Computed values

| crystal | symmetry | system | functional | remark | result |
|---|---|---|---|---|---|
| (110) NiPt2Y3 surface | P4/mmm, no. 123 | d_slab = 12.1 Å | SG4 | doubtful: it includes the strain energy of another functional's geometry | surface energy γ 1.20 J/m^2 |
| CuMgPd2 | - | slab cut parallel to the (110) plane, thickness of about 11 Å, with substitution of the outermost Cu by Au | vdW-DF | - | density of electronic states g(E) within roughly 0.2 eV on either side of the Fermi level 0.238 states/eV per atom |
| C2SbSc3 | P63/mmc, no. 194 | neutral Sb vacancy (VSb), 36-site supercell, all Δμ = 0 relative to the elemental phases | DFT (PBEsol) | - | formation enthalpy 1.35 eV |
| Cs2NaFeBr6 | I4/mmm | neutral He interstitial, 30-atom cell | DFT (PBEsol) | not the ground state | net magnetic moment of the simulation cell (spin only) 15 Bohr magnetons; largest local spin magnetic moment μ_spin 3.839 Bohr magnetons |
| MoYRa$_2$O$_6$ | Fm-3m, cubic | neutral antisite Y on the Ra sublattice, supercell size: 30 atoms | r2SCAN meta-GGA | - | density of electronic states g(E) within roughly 0.4 eV on either side of the Fermi level 0.471 states/eV per atom |
| (100) InPd3 surface | Pmmn, no. 59 | d_slab = 6.9 Å | HSE06 hybrid DFT | - | theoretical energy band gap 0.00 eV |
| Al2Ga3In3N8 | Pm, no. 6 | neutral antisite In on the Ga sublattice (InGa) (site 3 of 3), 32-site supercell, all Δμ = 0 relative to the elemental phases | r²SCAN+D3(BJ)-ATM | doubtful: it includes the strain energy of another functional's geometry | formation enthalpy 1.11 eV |
| Ag5Al3 | R3m | (11-20) surface, 5.8 Å film | EAM (force field) | - | surface energy γ 1.09 J/m^2 |
| ScVFe2 | P4/mmm | (110) surface, 6.2 Å film | PBEsol+SOC | doubtful | work function φ 4.12 eV |
| (10-10) Al3IrTa2 surface | P63/mmc, no. 194 | d_slab = 13.3 Å | r²SCAN+D3(BJ)-ATM+SOC | - | work function φ 4.03 eV |
| GePt9Ti2 | P4/mmm, no. 123 | neutral Pt vacancy (VPt) (site 1 of 4), cell size N_atoms = 24 | r2SCAN meta-GGA | doubtful: the average over energy may be far from the value at the Fermi level itself, and can even change the other way | density of electronic states g(E) within roughly 0.4 eV on either side of the Fermi level 0.472 states/eV per atom |
| O4ScTa | P2/m, no. 10 | neutral Ta vacancy (VTa), cell size N_atoms = 24 | RS-DDH | doubtful: the cell, or its vacuum, may be too small for this result | theoretical width of the largest electronic gap close to EF 3.355 eV; theoretical E_LUMO − E_HOMO 3.355 eV; net magnetic moment of the simulation cell (spin only) 3 Bohr magnetons; largest local spin magnetic moment μ_spin 0.813 Bohr magnetons |
| Cu7Ni2 | P-31m, no. 162 | neutral antisite Ni on the Cu sublattice (NiCu) (next to 6 Cu and 6 Ni), supercell of 27 atoms, under nickel-rich conditions | r²SCAN+rVV10 | - | formation enthalpy 0.07 eV |
| MoPd5 | P-62m, no. 189 | - | EAM (force field) | - | bulk modulus B 164 GPa |
| CdHg3Zn4Te8 | Pmm2 | Al substituting for Hg (site 2 of 2), 1 in 6 | DFT (PBEsol) | - | energy of substitution 0.19 eV |
| MoS3SeTa | P3m1, no. 156 | neutral Mo vacancy (VMo) (next to 3 S and 3 Se), cell size N_atoms = 36 | r²SCAN+SOC | - | density of electronic states g(E) within roughly 0.4 eV on either side of the Fermi level 0.485 states/eV per atom |
| BiFe2NaO6 | R3, no. 146 | neutral Na vacancy (VNa), cell size N_atoms = 40 | PBEsol+DMFT | - | largest persistent d-electron local moment in the paramagnet 3.949 Bohr magnetons; maximum equal-time d-shell moment 4.085 Bohr magnetons |
| SrMg2PtGa | I4mm | (100) surface, 6.6 Å film | MVS | doubtful | density of electronic states g(E) within roughly 0.2 eV on either side of the Fermi level 0.438 states/eV per atom |
| LiO3Ru | C2/m, no. 12 | - | r2SCAN meta-GGA | - | average distance from Li to its 6 nearest neighbors 2.078 Å |
| (11-20) CN3Ti3V surface | R3m, no. 160 | d_slab = 7.4 Å | r2SCAN meta-GGA | - | surface energy γ 3.00 J/m^2 |
| Ge3Si4Sn5 | P3m1, no. 156 | O-for-Ge substitution (OGe) (next to 3 Ge and 1 Sn), substituted fraction x = 1/9 | DFT (PBEsol) | - | energy of substitution -0.13 eV |
| Co5FePt6 | P4/mmm, no. 123 | Mn-for-Co substitution (MnCo) (site 2 of 3), 10% Mn-doped | r2SCAN meta-GGA | - | density of electronic states g(E) within roughly 0.4 eV on either side of the Fermi level 0.736 states/eV per atom; spin polarization ratio near the Fermi energy -54.06 %; net magnetic moment of the simulation cell (spin only) 32.4 Bohr magnetons; largest local spin magnetic moment μ_spin 3.784 Bohr magnetons |
| Mg2Cd3Te5 | I-4m2 | (100) surface, 6.9 Å film | HSE06 hybrid DFT | - | IP 5.85 eV |
| (110) AuLaYZn surface | P4mm, no. 99 | d_slab = 7.7 Å | r2SCAN meta-GGA | - | mean nearest-neighbour (NN) spacing 3.028 Å; vertical distance between the film's topmost and bottommost nuclei 5.198 Å; minimum distance between any two atoms 2.911 Å |